First-principles data

We ran r2SCAN+D3(BJ) on orthorhombic C4H6N2Te2Ge [Pmmn, No. 59] and found that its a is 8.120 Å, its unit-cell edge length b is 11.07 Å, its length of lattice vector c is 5.487 Å, its density ρ is 2.761 g cm⁻³, its average nearest-neighbor distance is 1.279 Å and its shortest Ge nearest-neighbour distance is 1.866 Å.
When orthorhombic Sc3Hf2TaIr6 [Cmmm, No. 65] is calculated with r2SCAN+SOC, the formation energy per atom is -1.0 eV/atom.
When orthorhombic TiRuSi [Pnma, No. 62] (-2% [010] uniaxial strain) is calculated with DFT-r2SCAN (remark: doubtful: the average over energy may be far from the value at the Fermi level itself, and can even change the other way), the density of states within about 0.4 eV of the Fermi energy is 0.491 states/eV per atom.
We ran HSE06+D3(BJ) on TiVPtS6 [Cm] and found that its total magnetic moment per atom is 0.1 Bohr magnetons per atom.